First-principles data

We ran r²SCAN molecular dynamics on the recoil ejection of Si2Br5 from the surface of bromine-modified silicon (100) (starting surface: clean, p(2×2) asymmetric dimers, amount added: 13.5 atoms/nm²) (kick along the outward normal to the group Si2Br5 as a whole, which has 1 Si-Si bond to the surface and whose Si lies 3.48 Å below the highest atom, 1.18 nm² cell at 0 K, one trajectory after a recoil of 1.925 eV) (remark: may be off, as the trajectory didn't conserve energy well) and found that its kinetic energy of the Si2Br5 along the normal (at 59.45 fs) is 1.42 eV, its kinetic energy of the Si2Br5 along the normal (at 138.94 fs) is 0.57 eV, its kinetic energy of the Si2Br5 along the normal (at 365.5 fs) is 0.04 eV, its kinetic energy of the Si2Br5 along the normal (at 683.47 fs) is 0.07 eV, its kinetic energy of the Si2Br5 along the normal (at 961.7 fs) is 0.08 eV and its kinetic energy of the Si2Br5 along the normal (at 1231.97 fs) is 0.07 eV.